Computed values

| Crystal | Space group | System | Method | Result |
|---|---|---|---|---|
| Ga1 In1 N2 | I4̄2d | - | r²SCAN+rVV10 | modulus of rigidity 78 GPa; tensile modulus 203 GPa |
| Tm3RhO6 | R-3 | - | r²SCAN | theoretical density 8.98 g/cc; decomposition energy ΔE_d (compound minus competing phases) 23 meV/atom |
| Mg3Al | I4/mmm | no spin | r²SCAN | average volume per atom 20.6 Å³ per atom |
| LiUO3 | R3c | - | r²SCAN | average volume per atom 12.8 Å³ per atom |